Simulation summary

crystal & symmetry & method & theoretical density [g/cm^3] & energy relative to the most stable decomposition products [meV/atom] \\
\hline
Y3Fe2Al3O12 & Ia-3d & r2SCAN+U & 4.77 & 5 \\